nitrided SiO2 on the polar faces of 4H-SiC, Si atom (bonded to 4 O at 1.60 to 1.75 Å; 2.5 Å from the defect's centre; 4.6 Å into the amorphous SiO2 from the interface at the Si face (0001) of 4H-SiC) at an O vacancy (charge +2; 5.4 Å into the amorphous SiO2 from the interface at the C face (000-1) of 4H-SiC) in a stack by HSE06 ΔSCF (remark: atoms' shifts narrowly missed their lab check; one small model of the interface; not converged with the cell's size; the frozen core made Si's shifts 12% too large in test molecules) -> Si 2p core-level shift (CLS) referenced to the same atom in the defect-free cell 1.32 eV
SiO2 layer on the (001) surface of silicon, Si atom (bonded to 3 O at 1.60 to 1.62 Å and 1 Sb at 2.63 Å; bonded to the added Sb; 0.1 Å into the Si from the interface) at a Si dangling bond (backed by three Si, a model of the Pb1 centre) with Sb in place of the Si (charge 0; 0.3 Å into the Si from the interface) in a stack by PBEsol ΔSCF on HSE06 geometries (remark: atoms' shifts narrowly missed their lab check; one small model of the interface; the frozen core made Si's shifts 12% too large in test molecules) -> Si 2p core-level shift (CLS) referenced to the same atom in the defect-free cell 0.00 eV, initial-state Si 2p binding energy shift relative to the same atom in the defect-free structure 0.16 eV, Si 2p ΔBE, final-state part (with defect minus without, same atom) -0.16 eV